## GaTaHf3Si (space group C2), (001) slab
r2SCAN meta-GGA results
surface energy: 2.68 J/m²

## Ga3SbAs2 (space group I-4m2)
r2SCAN+rVV10 results
energy of formation: -0.33 eV per atom

## AuNiNO5 (space group P-1)
r2SCAN+rVV10 results
energy of formation: -0.47 eV per atom

## AlInZn2SeS4 (space group R3m)
optB86b-vdW results
density: 4.19 g/cm³
energy above competing phases: 97 meV/atom